Computed values

PET-OMat-S (machine-learned potential) run on Y2AuMg (Fm-3m), -1% biaxial strain in the (111) plane finished: strain energy = 1.744 meV per atom, average in-plane stress (tensile positive) = -1.116 GPa
PBEsol run on ScSn2TaO6 (Fm-3m) finished: average electron effective mass = 0.24 mₑ
PET-OMAD-S (machine-learned potential) run on stannite Cu2HgSnSe4, +2.4% biaxial strain in the (001) plane finished: strain energy = 4.318 meV per atom, average in-plane stress (tensile positive) = 1.213 GPa
r2SCAN+rVV10 run on YMnIn (C2/m) finished: density of states N(E) averaged over approximately E_F ± 0.2 eV = 0.601 states/eV per atom
PBEsol run on hexalithium uranate (Li6UO6) (R-3m) finished: static dielectric constant = 6.9
r2SCAN+rVV10 run on NbW4Mo5 (P4/mmm) finished: cell volume per atom = 15.8 Å³/atom
r2SCAN run on Ca2RuAu3O6 (C2/m) (remark: doubtful) finished: lattice parameter c = 6.427 Å, mean bond length between the Au site and its 2 nearest neighbours = 2.018 Å
evGW0@r2SCAN run on MgSnO2 (Imma) finished: calculated E_g^dir = 3.366 eV